First-principles data

We ran HSE06 on r2SCAN geometries on an O atom (neighbours Ga at 1.89 Å (which has 4 O), Ga at 1.94 Å (3 O), In at 2.23 Å (5 O), In at 2.24 Å (6 O); 2.74 Å from the defect) at an O vacancy (charge +1; the missing O was bonded to 3 Ga; nearest metals Ga at 1.8 Å, Ga at 2.3 Å, Ga at 2.7 Å, Ga at 2.9 Å and Ga at 3.0 Å) in amorphous In-Ga oxide (In:Ga = 1:2) (remark: a learned potential made the glass; it may ionize in a larger cell; this form is never the stable one in HSE06) and found that its site-projected s spin magnetisation (PAW sphere) is 0.008 electrons and its p-electron spin moment of the atom within its PAW sphere is 0.035 electrons. When an In atom (neighbours O at 2.09, 2.10, 2.13, 2.15 and 2.32 Å; nearest metal Zn at 2.90 Å; 4.39 Å from the defect) at interstitial H (charge 0; as H on metal; nearest metals Zn at 1.7 Å, Zn at 2.2 Å, Zn at 2.6 Å, In at 2.6 Å and Zn at 2.6 Å) in amorphous InZnO_x (In/Zn = 1/5) is calculated with r2SCAN (remark: a learned potential made the glass; this form is never the stable one in HSE06), the site-projected s spin magnetisation (PAW sphere) is 0.002 electrons, the p-electron spin moment of the atom within its PAW sphere is 0.003 electrons and the d component of the site-projected spin magnetisation (PAW sphere) is 0.001 electrons.